Calculated properties

## bare W(110), full inhibitor layer of butylphosphonic acid (bound by BuPO3H2 → PC4H10O3* + ½ H2), 1.48 nm² cell, 5.4 molecules per nm²
rev-vdW-DF2//r2SCAN+rVV10 results
remark: r2SCAN+rVV10 missed its lab check on layers' densities and losses; its electronic state is in doubt
average ΔE of reaction per molecule: -2.66 eV
reaction energy of putting back the most weakly held molecule: -2.17 eV

## clean molybdenum (110) surface, full inhibitor layer of imidazole (bound by imidazole → C3H3N2* + ½ H2), grafting density 5.9 molecules/nm², 1.54 nm² simulation cell
RPBE//r2SCAN+rVV10 results
remark: r2SCAN+rVV10 missed its lab check on layers' densities and losses
average ΔE of reaction per molecule: -0.29 eV
reaction energy of putting back the most weakly held molecule: 1.55 eV

## clean ruthenium (0001) surface, full inhibitor layer of diethyl sulfide (bound by Et2S → C2H5S* + C2H5*), grafting density 2.5 molecules/nm², 1.57 nm² simulation cell
rev-vdW-DF2//r2SCAN+rVV10 results
remark: r2SCAN+rVV10 missed its lab check on layers' densities and losses; this form may be reached only by further steps
average ΔE of reaction per molecule: -2.60 eV
reaction energy of putting back the most weakly held molecule: -2.46 eV

## amorphous HfO2 film surface with an areal OH density of 6.7/nm², full inhibitor layer of trimethoxy(phenyl)silane (bound by SiPh(OMe)3 + H* → SiC8H11O2* + CH4O), grafting density 2.5 molecules/nm², 1.19 nm² simulation cell
optB88-vdW//r2SCAN+rVV10 results
remark: r2SCAN+rVV10 missed its lab check on layers' densities and losses; one patch of a glass that a learned potential made; sensitive to the site
average ΔE of reaction per molecule: -1.05 eV
reaction energy of putting back the most weakly held molecule: -1.00 eV